First-principles data

HSE06 run on Ni3Co4Pt in #25, -1% biaxial strain in the (010) plane (remark: doubtful: the cells may be in different spin or electronic states, so their differences needn't come from the stated change) finished: density of states within about 0.2 eV of the Fermi energy = 0.338 states/eV per atom, spin polarization around the Fermi energy = -33.48 %, max. atomic spin moment ms = 2.238 Bohr magnetons
PET-MAD-S 1.6 (machine-learned potential) run on Cu4YCa in #216 finished: isotropic aggregate VP = 4.048 km/s, polycrystalline transverse sound velocity = 1.741 km/s, Debye temperature ΘD from the average sound velocity = 228.4 K
rVV10 run on Bi4SSeTe4 in #8 finished: direction-averaged hole mass mh (harmonic mean) = 0.165 m0
MS1 run on K2NiF4-type RuSr2O4 finished: density of states within about 0.2 eV of the Fermi energy = 0.501 states/eV per atom
r2SCAN+D3(BJ) run on C16F8I2 in #14, at 4 GPa finished: maximum distance from C to its first-shell neighbors = 1.408 angstrom, (V − V0)/V0 = -16.08 %
r²SCAN run on Hg2Mg2S3Se in #160 finished: mean atomic volume = 25.1 Å^3/atom
PET-OMat-S (machine-learned potential) run on Sn4Cu2Co in #12 finished: mean atomic volume = 19.2 Å^3/atom
WC run on NbGe2O6 in #162 finished: density of states within about 0.2 eV of the Fermi energy = 0.346 states/eV per atom
PET-OMAD-S (machine-learned potential) run on CoFeY2Ge4 in #5 finished: mean atomic volume = 17.3 Å^3/atom
r2SCAN+D3(BJ) run on C6H8N8Se8 in #12, at 3 GPa finished: volumetric mass density = 3.682 g/cm³, average nearest-neighbor distance = 1.437 angstrom, d_avg (Se site to first-shell neighbours) = 2.096 angstrom
HSE06 run on Al2TaNbO8 in P2 finished: absorption edge at α = 10 μm⁻¹ = 5.308 eV, reflectance at 589 nm = 12.77 %, RI at 589 nm = 2.112, k (589 nm) = 0.000, RI at 193 nm = 2.771, k (193 nm) = 0.894
MACE-MPA-0 (machine-learned potential) run on CdZnSr4Si4O2S12 in #81 finished: min. optical phonon freq. at Γ (imag. as negative) = 51.98 1/cm